DFT results

Compound; Functional; Result
TiO2(100) (P42/mnm) covered by HfSiO4(110) (I41/amd), fit 2; r2SCAN+rVV10; "work of separation 2.04 J/m²; shortest distance across 1.94 Å; interface dipole 0.299 eV"
Zr5Al3C(10-10) (P63/mcm) covered by MoN(10-10) (P63mc); r2SCAN+rVV10; "work of separation 3.81 J/m²; shortest distance across 1.82 Å; contact potential 0.105 eV"